formula & space group & case & theory & result \\
\hline
TaPdHg2 intermetallic & No. 123 & - & PBEsol+DMFT & maximum PM-phase persistent d-shell moment 0.030 Bohr magnetons; largest instantaneous d-shell moment m_inst 0.720 Bohr magnetons; effective mass enhancement 1.010 \\
Mn3Zn & R-3m & - & PBEsol+DMFT & maximum PM-phase persistent d-shell moment 0.871 Bohr magnetons; largest instantaneous d-shell moment m_inst 2.234 Bohr magnetons; effective mass enhancement 1.970 \\
Co2AuSn intermetallic & No. 123 & under biaxial strain of +1% in the (100) plane & PBEsol+DMFT & maximum PM-phase persistent d-shell moment 0.626 Bohr magnetons; largest instantaneous d-shell moment m_inst 1.500 Bohr magnetons; effective mass enhancement 2.082 \\
Mn3Pt intermetallic & No. 115 & biaxially strained by +4.5% in the (100) plane, cell otherwise fixed & PBEsol+DMFT & maximum PM-phase persistent d-shell moment 3.506 Bohr magnetons; largest instantaneous d-shell moment m_inst 3.679 Bohr magnetons \\